DFT results

| Formula | Space group | Method | Result |
|---|---|---|---|
| CdSeS | P2$_{1}$3, #198 | r2SCAN+rVV10 | volume 22.6 Å³ per atom |
| In$_{7}$Se$_{2}$S$_{7}$ | C2/m, #12 | r2SCAN+rVV10, from the optical spectrum | plasma energy of the free electrons 3.08 eV |
| NASICON-type calcium titanium phosphate | - | DFT-r2SCAN | net magnetic moment 0.00 μB per atom |
| Be$_{3}$V$_{2}$Si | P6$_{3}$/mmc, #194 | DFT-r2SCAN | formation energy -0.46 eV per atom |